Simulation summary

SevenNet-l3i5+D3(BJ) (machine-learned potential) run on SnGeBi4Te8 (Cm) finished: lowest zone-center optical phonon frequency (negative if imaginary) = 29.97 cm-1
GGA-PBEsol run on NbTaN2 (Cmc21) finished: lowest zone-center optical phonon frequency (negative if imaginary) = 187.1 cm-1
GGA-PBE run on SnNiSb2 (R3m) finished: lowest zone-center optical phonon frequency (negative if imaginary) = 31.24 cm-1
SevenNet-l3i5+D3(BJ) (machine-learned potential) run on CdPdO3 (Cc) finished: lowest zone-center optical phonon frequency (negative if imaginary) = 55.03 cm-1